[r²SCAN molecular dynamics] bare Cu(111) surface, one impact of a neutral 35 eV Ar atom, incident along the normal, on a line that passes 0.71 Å from Cu at the top and 1.90 Å from Cu at the top, slab at 0 K, at the moment of the greatest force on the projectile (remark: one trajectory, not a mean): force on the projectile = 69.6 eV/Å, distance from the projectile to the nearest Cu atom = 1.38 Å, depth of the projectile (below the host's highest atom, negative above it) = -0.98 Å, kinetic energy of the projectile = 10.58 eV
[rev-vdW-DF2] decomposition of surface-bound Al(N(CH3)2)(Me-amd) to adsorbed Al(N(CH3)2) and adsorbed N,N'-dimethylacetamidinate on the Al/Ni-terminated (110) face of NiAl, Me-amd: N,N'-dimethylacetamidinate (remark: the saddle has no imaginary mode on a rigid slab; DFT didn't follow the whole path): Al-N distance in the transition state (breaking bond) = 3.24 Å, net Bader charge on the adsorbate in the transition state = -0.09 e, zero-point correction to the forward barrier = -0.01 eV
[rev-vdW-DF2] Ta substituting for one Al atom at a depth of 5.8 Å in Al-terminated RuAl(100): height of Ta above the clean surface's top atoms = -5.77 Å, displacement of Ta from the lattice site = 0.03 Å, distance from Ta to the nearest Ru = 2.63 Å, distance from Ta to the nearest Al = 3.00 Å, Bader charge of Ta = 1.25 e, largest displacement of a host atom = 0.07 Å
[ωB97X-D3(BJ)] post-reactive complex for MoF6 + Al(CH3)3 → Mo(CH3)F5 + Al(CH3)2F (ligand exchange, gas phase), singlet spin state: Al-F distance (bond that the reaction forms) = 1.82 Å, Al-F Mayer bond order (bond that the reaction forms) = 0.55
[optB88-vdW//rev-vdW-DF2] the reaction CCHCHCHCHCO* → CHCHCHCHC* + CO* on Rh(111) (remark: not checked against measurements): reaction energy (each species adsorbed separately) = -0.68 eV
[DFT (r2SCAN)] amorphous In-Ga-O with In:Ga = 1:1, O atom (bonded to 1 In and 2 Ga; 2.57 Å from the defect) at interstitial H (charge +1; as a hydroxyl; nearest metals Ga at 2.4 Å, In at 2.6 Å, Ga at 2.9 Å, In at 3.0 Å and In at 3.2 Å) (remark: not checked against measurements; a learned potential made the glass; without the cell's charged background, about 0.2 eV higher per unit of positive charge; with the core hole its sign may differ): initial-state O 1s binding-energy shift (relative to its element's mean in the defect-free film) = 0.32 eV, initial-state O 1s binding-energy shift (relative to the same atom without the defect) = 0.14 eV
[ωB97M-V//ωB97X-D3(BJ)] the gas-phase dissociative ionization e⁻ + Ru(C2H4)(CO)2 → Ru(C2H4)(CO) + CO⁺ + 2 e⁻ (remark: not checked against measurements; a ground state's spin is unsure): thermochemical threshold energy at 0 K = 15.93 eV
[r²SCAN+rVV10] TiCl4 on AlN(10-10) with every top Al capped by one NH2 and every top N capped by one H, adsorbed without dissociation, 1.08/nm²: deformation energy of the surface = 1.17 eV, deformation energy of the adsorbate = 1.31 eV, interaction energy of the deformed adsorbate and surface = -4.19 eV, nonlocal dispersion term of the adsorption energy = -0.49 eV, zero-point energy change on adsorption = 0.02 eV, highest harmonic wavenumber of the adsorbate = 412 cm-1
[r²SCAN+rVV10] aluminum antimonide, tantalum at an interstitial site: Bader charge of the Ta atom (defect charge +2) = 0.51 e, Bader charge of the Ta atom (defect charge +1) = 0.17 e, Bader charge of the Ta atom (defect charge 0) = -0.08 e, Bader charge of the Ta atom (defect charge -1) = -0.35 e
[PBE0-D3(BJ)//ωB97X-D3(BJ)] gas-phase bond fission of CrO2(OH) yielding CrO(OH) + O (remark: not checked against measurements; the double hybrid and the other functionals disagree): bond dissociation energy at 0 K = 4.38 eV
[CCSD(T)//ωB97X-D3(BJ)] gas-phase dissociation InMeCl → InCl + CH3 (remark: not checked against measurements): bond dissociation energy at 0 K = 0.52 eV
[B2GP-PLYP-D3(BJ)//ωB97X-D3(BJ)] gas-phase dissociative electron attachment e⁻ + SnMe(vinyl) → Sn(vinyl)⁻ + CH3 (remark: not checked against measurements): thermochemical threshold energy at 0 K = 1.35 eV